First-principles data

Calculations on zinc at the (0001)/(0001) ruthenium–titanium coincidence interface (1.01 nm² of interface per solute atom, supercell with 16:13 surface cells, rotation angle 13.9°, in-plane strains in Ti of 2.2% and 2.2%) with RPBE (remark: not checked against measurements; an idealized interface, with no sites tried inside the Ti) yield a solute binding energy at the most stable site relative to a substitutional site in bulk Ru, negative if bound of -0.51 eV. Calculations on V-doped Σ7 (21-30)[0001] symmetric tilt grain boundary of hcp Ru (areal solute density 1/0.61 nm⁻²) with GGA-PBEsol (remark: the same calculation in r2SCAN missed its lab check) yield a solute binding energy at the most stable site relative to a substitutional site in bulk Ru, negative if bound of -0.47 eV. With r²SCAN, we obtain for chromium at the coincidence-lattice interface between Ru(0001) and the O-terminated (0001) face of α-quartz SiO2 (substituting on the most open Ru site, one solute atom per 0.82 nm², matched at 13:4 surface cells, rotated by 13.9°, SiO2 strained by -0.9% and -0.9%) (remark: not checked against measurements; an idealized interface, with no sites tried inside the SiO2; the solute relaxes over 1 Å off that site) a segregation energy from substitutional solution in bulk ruthenium (negative when the solute is bound) of -1.35 eV. Calculations on Ni at the Ru(0001)/Si-terminated 3C-SiC(111) coincidence interface (substitutional on Ru (1.2 Å from the interface plane, one solute per 0.76 nm²), 4:3 commensurate cells, misorientation 30°, SiC strains 1.4% and 1.4%) with r²SCAN (remark: not checked against measurements; an idealized interface, with no sites tried inside the SiC) yield a segregation energy from substitutional solution in bulk ruthenium (negative when the solute is bound) of -0.56 eV. Calculations on Mn-segregated Ru(0001)/wz-AlN(000-1) coincidence interface, N-terminated (areal solute density 1/0.76 nm⁻², commensurate 4:3 surface cells, θ = 30°, ε(AlN) = 0.5%, 0.5%) with r²SCAN (remark: not checked against measurements; an idealized interface, with no sites tried inside the AlN) yield a solute binding energy at the most stable site relative to a substitutional site in bulk Ru, negative if bound of -0.75 eV. Calculations on fluorine at the coincidence-lattice interface of ruthenium (0001) with the nitrogen-terminated (111) face of TiN (areal solute density 1/1.01 nm⁻², commensurate 16:13 surface cells, θ = 13.9°, ε(TiN) = 0.3%, 0.3%) with RPBE (remark: not checked against measurements; an idealized interface, with no sites tried inside the TiN) yield a solute binding energy at the most stable site relative to a substitutional site in bulk Ru, negative if bound of -2.27 eV.